Computed values

ωB97M-V/C-PCM//B3LYP-D4 predicts that the aqueous cleavage of the Hf-O bond of Hf(OSiH3)2(OH)-OSiH3 (a cluster model of a silicate of Hf) by OH⁻ (3 further explicit waters, etchant at 1 mol/L, hydrolysis) (remark: this method missed its lab check; the change with temperature is unreliable; the metal has fewer neighbors than in many solids, so may react far more easily than its film; the metal may hold too few waters; ωB97M-V's barriers on metals are below measured ones; forms with a further bridge, which can be much lower, were left out) has a log10 of the per-bond transition state theory rate in s⁻¹ at 80 °C in 1 M etchant of 2.3.
r²SCAN+rVV10 gives the etch step (*O)3Si(NH2) + H2O(g) → (*O)3Si(OH) + NH3(g) (H2O replacing NH2) on α-cristobalite SiO₂(101) with 4.9 NH₂ per 100 Å² (supercell cross-section 1.63 nm²) (remark: the surface is metastable, as it has a lower form) a Δμ per cell along the outward normal (final minus initial surface, any gaseous product removed) of -0.20 e Å.
PW6B95-D3(BJ)//ωB97X-D3(BJ) gives the gas-phase reaction CoCp2 + C6H5OH → Co(OC6H5)Cp + CpH (second reactant: a molecular model of a phenolic hydroxyl; surface modeled: an oxidised carbon mask, or a resist) (remark: not checked against measurements; part of the path wasn't followed, so the barrier may be higher) an enthalpy barrier at 298 K with respect to the free reactants on the doublet potential energy surface of 94.6 kJ mol⁻¹.
r²SCAN gives a vacancy of Hf next to interstitial H in monoclinic HfO2 [P21/c] (net spin 0 μB at charge -1 and 1 μB at charge -2, in a metastable form at charge -2) (remark: one charge is never the lowest (negative U); this method missed its lab check) a (2-/1-) double acceptor level above the valence band of 1.13 eV and a (2-/1-) double acceptor level below the conduction band of 3.46 eV.
r²SCAN predicts that the 14 non-hydroxyl O atoms (those within 4 Å of the defect) at interstitial H (charge +1; as a hydroxyl; nearest metals Ga at 2.3 Å, Zn at 2.5 Å, Ga at 2.7 Å, In at 2.7 Å and Ga at 3.0 Å) in amorphous In-Ga-Zn-O (In:Ga:Zn = 3:2:1) (remark: not checked against measurements; a learned potential made the glass; without the cell's charged background, about 0.2 eV higher per unit of positive charge) has an average initial-state O 1s core-level binding energy shift relative to the same atoms in the defect-free structure of 0.12 eV.
PBE0-D3(BJ)/SMD//B3LYP-D4 gives OH⁻-mediated In–P bond scission in the InP model cluster In(OH)₂(H₂O)-PH₂ in water (4 additional explicit water molecules, 1 M etchant, hydrolysis) (remark: this method missed its lab check; the metal has fewer neighbors than in many solids, so may react far more easily than its film; the metal may hold too few waters; ωB97M-V's barriers on metals are below measured ones) an overall free-energy barrier ΔG‡ (25 °C, largest climb from the reactants or any earlier minimum) of 108.1 kJ mol⁻¹ and a log10 of the per-bond transition state theory rate in s⁻¹ at 25 °C in 1 M etchant of -6.1.
r²SCAN+rVV10//rev-vdW-DF2 gives Ir(CH₂CHCH₂)₃ on CH₂CHCH₂/Ir(111) at a precoverage of 1.9 CH₂CHCH₂/nm² (cell cross-section 1.61 nm^2) (remark: the same calculation in rev-vdW-DF2 missed its lab check on clean surfaces; it binds differently on the clean surface) a weakening of adsorption relative to the clean surface (positive if weaker) of 0.30 eV.
HSE06 predicts that the complex formed by gallium-site boron and gallium-site scandium in wurtzite gallium(III) nitride (charge +1, spin 1/2, about Cs symmetry, nucleus: Ga with 4 N at 1.94 to 1.95 Å, 3.49 Å from the atom with the most spin) has a ⁶⁹Ga quadrupole coupling constant of 1.97 MHz, a nuclear quadrupole coupling asymmetry η of 0.51, a local spin population from Voronoi analysis of -0.002 electrons, a PAW-sphere s spin population of the atom of -0.001 electrons and a p-projected spin magnetization within the atom's PAW sphere of -0.001 electrons.